{"compound": "Ba2CdP2", "space_group": "Cmc21", "system": "(110) surface, 12.9 Å film", "method": "r²SCAN", "mean distance to the nearest neighbour [Å]": 2.799, "distance between the film's outermost nuclei [Å]": 12.73, "shortest distance between two atoms [Å]": 2.556}
{"compound": "CsMnO6At", "space_group": "P312", "method": "r²SCAN", "largest spin moment on one atom [μB]": 2.732}
{"compound": "Mg4In5Ga (100) surface", "space_group": "P-1", "system": "10.2 Å slab", "method": "MS-PBEl", "remark": "doubtful: it includes the strain energy of another functional's geometry", "surface energy [J/m²]": 0.6}
{"compound": "Sc3RhGaAl2Sn2", "system": "film with its surfaces parallel to the (010) planes, ~12 Å thick ({10-10} of the parent hexagonal lattice)", "method": "LDA", "density of states within about 0.2 eV of the Fermi level [states/eV per atom]": 0.525}
{"compound": "LaLuO3 (11-20) surface", "space_group": "P3m1", "system": "5.6 Å slab", "method": "GGA-PBEsol", "electron affinity [eV]": 1.4}
{"compound": "AlN", "space_group": "F-43m", "system": "Co_Al, 3.7% Co substitution", "method": "BEEF-vdW", "net spin moment of the cell [μB]": 4.001, "largest spin moment on one atom [μB]": 2.643}
{"compound": "Ti4CoPt3Si4", "space_group": "Pm", "method": "r²SCAN", "density of states within about 0.4 eV of the Fermi level [states/eV per atom]": 0.531}
{"compound": "RuNi2Pt3", "space_group": "Amm2", "method": "r²SCAN", "mean distance from Pt to its 12 nearest neighbours [Å]": 2.705}
{"compound": "VPt4Pd2", "space_group": "C2/m", "method": "rev-vdW-DF2", "remark": "doubtful: it includes the strain energy of another functional's geometry", "formation energy [eV per atom]": -0.3}
{"compound": "Ba2SrSb2", "space_group": "P-3m1", "method": "r²SCAN", "lattice constant a [Å]": 5.800, "lattice constant c [Å]": 7.396, "density [g/cm³]": 4.669, "mean distance to the nearest neighbour [Å]": 3.476, "shortest distance between two atoms [Å]": 3.426}
{"compound": "Ti5Sn3", "space_group": "P63/mcm", "system": "Pb_Ti (8-fold site), substitution level 1/20", "method": "PET-MAD-S 1.6 (machine-learned potential)", "substitution energy [eV]": 2.9}
{"compound": "Na2LaO6I", "space_group": "R-3", "system": "N substituting for O, 1 in 18", "method": "r2SCAN+D3(BJ)-ATM", "calculated widest gap near the Fermi level [eV]": 1.287, "calculated gap between filled and empty levels [eV]": 1.287}
{"compound": "AlB2-type ScB2", "space_group": "P6/mmm", "method": "r²SCAN", "lattice constant a [Å]": 3.143, "lattice constant c [Å]": 3.525, "observed": "a = 3.148 Å (AlB2 type, X-ray powder diffraction)"}
{"compound": "SrGa2Si2", "space_group": "P-3m1", "method": "GGA-PBEsol", "volume [Å³ per atom]": 22}
{"compound": "LaCoN3", "space_group": "P-1", "system": "V_Co⁰, 30-atom host supercell", "method": "PBEsol+SOC", "net spin moment of the cell [μB]": 0.999, "largest spin moment on one atom [μB]": 0.870, "largest orbital moment on one atom, in size [μB]": 0.055}
{"compound": "Pd7Sn", "space_group": "Fm-3m", "system": "Sb substituting for Sn, 1 in 4", "method": "BEEF-vdW", "substitution energy [eV]": 0.2}
{"compound": "PdAuSn4", "space_group": "P4/mmm", "method": "SOGGA11", "density of states within about 0.4 eV of the Fermi level [states/eV per atom]": 0.450}
{"compound": "SrSn2Te3 (010) surface", "space_group": "Immm", "system": "9.6 Å slab", "method": "r²SCAN", "surface energy [J/m²]": 0.3}
{"compound": "AgGaAl5", "space_group": "P4/mmm", "system": "Al_i⁰, 28-atom host supercell", "method": "r²SCAN", "largest shift of a host atom [Å]": 2.639}
{"compound": "V4O3F5", "space_group": "Imm2", "system": "Ti_V (next to 3 F and 3 O), substitution level 1/12", "method": "SOGGA", "remark": "doubtful: it includes the strain energy of another functional's geometry", "substitution energy [eV]": -1.6}
{"compound": "AgCuGa2Se2Te2", "space_group": "C2", "method": "r²SCAN", "calculated widest gap near the Fermi level [eV]": 0.578, "calculated gap between filled and empty levels [eV]": 0.578}
{"compound": "Pt2B", "space_group": "P63/mmc", "system": "Ag_Pt, substitution level 1/16", "method": "SCAN+rVV10", "remark": "doubtful: it includes the strain energy of another functional's geometry", "substitution energy [eV]": 0.5}
{"compound": "Ga2BP3 (11-20) surface", "space_group": "P3m1", "system": "7.3 Å slab", "method": "r²SCAN", "calculated band gap [eV]": 1.2}
{"compound": "Pt2Si", "space_group": "I4/mmm", "system": "Pb_Pt, substitution level 1/16", "method": "r²SCAN", "lattice constant a [Å]": 3.970, "lattice constant c [Å]": 6.092, "mean distance from the doped site to its 10 nearest neighbours [Å]": 2.814, "change in volume per atom [%]": 3.568}
{"compound": "Nb3WMo2Co7", "space_group": "R3m", "system": "Ti_Mo (8-fold site), substitution level 1/8", "method": "GGA-PBEsol", "substitution energy [eV]": -0.5}
{"compound": "HfZrWIr", "space_group": "F-43m", "method": "r2SCAN-L", "volume [Å³ per atom]": 18}
{"compound": "Ti4SbN2S (11-20) surface", "space_group": "P-6m2", "system": "4.8 Å slab", "method": "r2SCAN+D3(BJ)", "surface energy [J/m²]": 1.9}
{"compound": "HfPd4Au4 (110) surface", "space_group": "I4/mmm", "system": "12.2 Å slab", "method": "GGA-PBEsol", "density of states within about 0.2 eV of the Fermi level [states/eV per atom]": 0.302}
{"compound": "Nb", "space_group": "Im-3m", "system": "Ba_Nb, 3.12% Ba substitution", "method": "r²SCAN", "lattice constant a [Å]": 3.324, "mean distance from the doped site to its 8 nearest neighbours [Å]": 2.977, "change in volume per atom [%]": 1.982}
{"compound": "Sr2Rh5Zn5", "space_group": "Pmmm", "system": "neutral Ar interstitial, 24-atom cell", "method": "HSE", "density of states within about 0.4 eV of the Fermi level [states/eV per atom]": 0.343}
{"compound": "Sc2Pt4AlSi3", "space_group": "P-4m2", "method": "r²SCAN", "lattice constant a [Å]": 3.929, "lattice constant c [Å]": 10.60}
{"compound": "Ag2SnS2Se", "space_group": "Cmc21", "method": "r2SCAN+D3(BJ)", "hole mass (harmonic mean over directions) [m_e]": 0.240}